First-principles data

HSE06 predicts that a Ni substitutional on Y in C-type Y2O3 (Y site, CN = 6 (O), d_avg = 2.28 Å, M = 0 μB (q = +1), 1 μB (q = 0)) (remark: a lower electronic state was found; such barriers missed their lab check, and real ones can be far lower) has a Marcus barrier height for electron trapping at the defect with charge +1 of 1.84 eV.

ωB97M-V/SMD//B3LYP-D4 predicts that the fourth transition state in the aqueous cleavage of the B-N bond of B(NH2)(OH)-NHB(NH2)2 (a cluster model of boron nitride) by HF (3 further explicit waters, etchant at 1 mol/L, associative path; at this point: B-N breaks) has a Wiberg index of the scissile B–N bond to the leaving group of 0.24, an IAO partial charge of the central B of 0.94 e and a q_IAO(leaving N) of -0.78 e.